DFT results

Task: estimate the PBEsol result for B diffusion along the (11-24)[1-100] symmetric tilt grain boundary in hcp Ru (remark: the same calculation in r2SCAN missed its lab check).
Answer: energy of substitutional B relative to the lowest-energy B configuration there 1.52 eV and relative energy of interstitial B, referenced to the most stable B state there 0.00 eV

Task: estimate the r2SCAN result for B diffusion along the bcc Mo Σ5[001](210) STGB (remark: this method missed its lab check).
Answer: energy of substitutional B relative to the lowest-energy B configuration there 0.00 eV

Q: What does RPBE give for diffusion of B along the Cu(111)–TaN(0001) coincidence boundary, with Ta-terminated WC-type TaN (4:3 coincidence cell, rotation angle 30°, TaN strained by -0.6% and -0.6%) (remark: the same calculation in r2SCAN missed its lab check; an idealized interface)?
A: The energy of substitutional B relative to the lowest-energy B configuration there is 0.38 eV and the relative energy of interstitial B, referenced to the most stable B state there is 0.00 eV.

Q: What does r2SCAN give for grain boundary diffusion of B along the Σ7 (321)[1̄11] symmetric tilt boundary in fcc Ir (remark: this method missed its lab check)?
A: The energy of substitutional B relative to the lowest-energy B configuration there is 0.96 eV and the relative energy of interstitial B, referenced to the most stable B state there is 0.00 eV.